Computed values

| Crystal | Symmetry | Case | Theory | Remark | Result |
|---|---|---|---|---|---|
| N5 Ta4 | I4/m | Cr in solid solution, rich limits set by the pure elements or spontaneous vacancies, ignoring other compounds | optB86b-vdW on r²SCAN geometries | not checked against measurements; this route is in doubt | equilibrium activation energy of diffusion as an interstitial, from its most stable site (Ta-rich) 4.76 eV; equilibrium activation energy of diffusion as an interstitial, from its most stable site (N-rich) 6.78 eV |
| WN (tungsten mononitride) | Pm-3m | Sc in solid solution, rich limits set by the pure elements or spontaneous vacancies, ignoring other compounds | r²SCAN | not checked against measurements; this route is in doubt | equilibrium activation energy of diffusion as an interstitial, from its most stable site (W-rich) 7.39 eV; equilibrium activation energy of diffusion as an interstitial, from its most stable site (N-rich) 7.39 eV |
| IrO2 (iridium(IV) oxide) | P42/mnm | Li in solid solution, rich limits set by the pure elements or spontaneous vacancies, ignoring other compounds | r²SCAN | not checked against measurements | equilibrium activation energy of diffusion as an interstitial, from its most stable site (Ir-rich) 0.22 eV; equilibrium activation energy of diffusion as an interstitial, from its most stable site (O-rich) 2.74 eV |
| TiB2 (titanium diboride) | P6/mmm | Re in solid solution, rich limits set by the pure elements or spontaneous vacancies, ignoring other compounds | r²SCAN | not checked against measurements; may not be converged with the cell's size; this route is in doubt | equilibrium activation energy of diffusion as an interstitial, from its most stable site (Ti-rich) 10.41 eV; equilibrium activation energy of diffusion as an interstitial, from its most stable site (B-rich) 13.77 eV |
| TiN (titanium(III) nitride) | Fm-3m | Sn in solid solution, rich limits set by the pure elements or spontaneous vacancies, ignoring other compounds | PBEsol on r²SCAN geometries | not checked against measurements | equilibrium activation energy of diffusion as an interstitial, from its most stable site (Ti-rich) 11.00 eV; equilibrium activation energy of diffusion as an interstitial, from its most stable site (N-rich) 13.54 eV |
| HfB2 (hafnium diboride) | P6/mmm | Al in solid solution, rich limits set by the pure elements or spontaneous vacancies, ignoring other compounds | optB86b-vdW on r²SCAN geometries | not checked against measurements; may not be converged with the cell's size; this route is in doubt | equilibrium activation energy of diffusion as an interstitial, from its most stable site (Hf-rich) 10.88 eV; equilibrium activation energy of diffusion as an interstitial, from its most stable site (B-rich) 12.71 eV |
| TiSi2 | Cmcm | dissolved Mn, rich limits set by the pure elements or spontaneous vacancies, ignoring other compounds | r²SCAN | not checked against measurements | equilibrium activation energy of diffusion as an interstitial, from its most stable site (Ti-rich) 4.83 eV; equilibrium activation energy of diffusion as an interstitial, from its most stable site (Si-rich) 4.12 eV |
| W (wolfram) | Pm-3n | Pd in solid solution | optB86b-vdW on r²SCAN geometries | the same calculation in r2SCAN missed its lab check | equilibrium activation energy of diffusion as an interstitial, from its most stable site 7.08 eV |